First-principles data

Task: estimate the DFT (PBEsol) result for La3As2O [Immm].
Answer: calculated VBM–CBM gap 0.00 eV

Task: estimate the PBEsol+DMFT result for HfNbP (hafnium niobium phosphide) [P-62m].
Answer: maximum PM-phase persistent d-shell moment 0.218 μB, max. d-shell μ_inst 1.740 μB and quasiparticle mass enhancement 1.118

Task: estimate the r²SCAN+D3(BJ) result for BaGeAs2O8 [C2/m].
Answer: εs 9.7

Task: estimate the DFT (r2SCAN) result for Sr2CaPbTe4 (strontium calcium lead telluride) [P2/m] (+1% [001] uniaxial strain).
Answer: lowest optical-branch frequency at the BZ center (negative for an imaginary mode) 41.21 cm-1, average high-frequency dielectric constant 7.003 and n∞ (orientational average) 2.646

Q: What does EV93 give for K2PbSe2O8 [R-3m]?
A: The calculated smallest direct gap is 4.542 eV.

Q: What does PET-OMat-S (machine-learned potential) give for TiSi4C5 [Imm2]?
A: The cell volume per atom is 11.1 Å³/atom.

Task: estimate the PET-OMat-S (machine-learned potential) result for HfSe [P-6m2].
Answer: cell volume per atom 19.4 Å³/atom

Q: What does r²SCAN+D3(BJ) give for Sn2S2SeTe [P3m1] (uniaxial ε_[1-100] = +1%, ε⊥ = 0)?
A: The avg. NN distance rNN is 2.678 Å, the shortest Sn–neighbor distance in the first coordination shell is 2.615 Å and the distance from Sn to its farthest first-shell neighbor is 2.895 Å.

Task: estimate the PET-OMAD-S (machine-learned potential) result for InGa5P6 [P31m].
Answer: elastic modulus C44 36.26 GPa, polycrystalline Poisson's ratio ν (Hill average) 0.268, empirical Vickers hardness estimate 6.272 GPa, aggregate compressional wave velocity VP 5.527 km/s, transverse elastic wave velocity in the polycrystal 3.110 km/s and ΘD (elastic) 373.9 K

Task: estimate the DD-r²SCANH result for InMoO4F [C2/m] (uniaxial ε_[001] = +3%, ε⊥ = 0).
Answer: calculated smallest direct gap 7.531 eV

Task: estimate the LDA (VWN) result for antiperovskite Co3MgC [Pm-3m].
Answer: DOS within ~0.2 eV of EF 0.866 states/eV per atom, near-EF spin polarization -37.18 % and largest atomic spin magnetic moment 0.334 μB

Q: What does PET-MAD-S 1.6 (machine-learned potential) give for Hf3MoW2N6 [R32] (remark: doubtful: the cell and its end members may not have kept one structure)?
A: The E_mix (ref. HfWN2 and HfMoN2, both P-6m2) is -7.725 meV atom⁻¹.

Q: What does DFT (r2SCAN) give for Zr4Si2CN [P-3m1] (on the lattice of Ti4Si2CN) (remark: without LO-TO splitting)?
A: The highest optical phonon frequency at Γ is 713 cm-1.

Task: estimate the MACE-MPA-0+D3(BJ) (machine-learned potential) result for SrRuTeO6 [P312].
Answer: formation energy from the elements -1.76 eV/atom

Q: What does DFT (PBEsol) give for intermetallic FeCo4Mn [P6/mmm] (uniaxial ε_[0001] = +2.4%, ε⊥ = 0) (remark: doubtful)?
A: The avg. NN distance rNN is 2.329 Å, the shortest Mn–neighbor distance in the first coordination shell is 2.479 Å and the distance from Mn to its farthest first-shell neighbor is 2.587 Å.

Task: estimate the DFT (PBEsol) result for CaMg3Se4 (calcium magnesium selenide) [Cm].
Answer: εs 7.4